When Gd_{Zr} in Ge1 O8 Zr3 [I4̄2m] (Wyck. 2a, frac. coords. 0 0 0) is calculated with r²SCAN with HSE06 band edges, the number of unpaired electrons outside 4f shells in charge state +1 is 0.00, the number of unpaired electrons outside 4f shells in charge state 0 is 1 and the number of unpaired electrons outside 4f shells in charge state -1 is 0.00.
When the (100) facet of B2 Ca2 O7 Si1 [P4̄2₁m] (outermost layer O, subsurface Ca, from the bulk band edges) is calculated with hybrid DFT (HSE06), the conduction band minimum below the vacuum level is -0.59 eV.
When Fe on Ge's site in Ba2GeS4 [Pnma] (in the growth that favours it most) is calculated with r²SCAN+rVV10 with HSE06 band edges (remark: The perfect crystal gains by a distortion that a defect or a carrier set off in another calculation, so it is probably unstable at 0 K, and these numbers are for the undistorted form), the defect formation energy of the -4 charge state for EF at the valence band edge is 11.67 eV.
We ran DFT (r2SCAN) on the B–V antisite pair in V₃B₂ (vanadium boride) [P4/mbm] (charge: 0) (remark: ends as another defect, in which an exchanged atom lies far from the site that it was given) and found that its energy required to interchange two atoms on nearby lattice sites is 5.56 eV.
We ran r²SCAN+rVV10 on Br4 Ge1 I1 In1 [C2/m] and found that its exfoliation energy is 8.7 meV/Å^2, its exfoliation energy per atom is 56 meV atom⁻¹, its exfoliation energy of the unrelaxed monolayer is 11.5 meV/Å^2 and its single-layer ionization energy (IE) is 6.64 eV.
We ran DFT (r2SCAN) on the (101) facet of B2 Ge1 Mn5 [I4/mcm] (outermost layer a half-occupied layer of Mn, subsurface Mn and B) and found that its isotropic surface stress f (tensile positive) is 1.0 N/m.
When Mg on In's site in Bi3In5S12 [C2/m] (site 2c at 0 0 0.5) is calculated with r²SCAN with HSE06 band edges, the charge-state transition level (+/−) referenced to the VBM is 0.12 eV and the charge-state transition level (+/−) under the CBM is 1.98 eV.
We ran DFT (r2SCAN) on the (011) surface of Sr10Al4Si6O [Immm] (ending in half a plane of SrO over Si) and found that its isotropic surface stress f (tensile positive) is 0.6 N/m.
When a dilute Cr impurity in Er-Mn-Ni compound ErMnNi₄ [F4̄3m] is calculated with DFT (r2SCAN) (remark: it replaces Mn; 4f moments left out), the dissolution enthalpy under solute-saturated conditions is 0.33 eV, the ΔV on adding the solute is 0.4 Å³ per solute atom and the impurity moment μ_imp is -3.7 μ_B.
When the Ge_{Al}-C_{Al} associate in alpha-aluminum oxide is calculated with DFT (r2SCAN) (remark: C_Al–Ge_Al(-2) has rearranged away from the named sites; the host may rearrange around C_Al–Ge_Al(-2)), the charge-state transition level (0/2−) referenced to the VBM is 4.39 eV.
When La on Sr's site in Sr3Ga2P4 [C2/c] (site 4e at 0 0.1 0.25) is calculated with r²SCAN with HSE06 band edges, the number of unpaired electrons in the +1 charge state is 0.00 and the number of unpaired electrons in the 0 charge state is 1.
When the (103) facet of K₂Mn(SO₄)₂·2H₂O [P1̄] (outermost layer O₄H, subsurface OH) is calculated with r²SCAN+U, the γ_surf is 0.30 J/m².